formula, space group, case, theory, remark, configurational energy relative to the ordered C2/m structure containing 52% unlike pairs [meV/atom]
Ti7C2N5, C2/m, C2/m order with 43% unlike pairs, DFT (r2SCAN), doubtful: it includes the strain energy of another functional's geometry, 3.448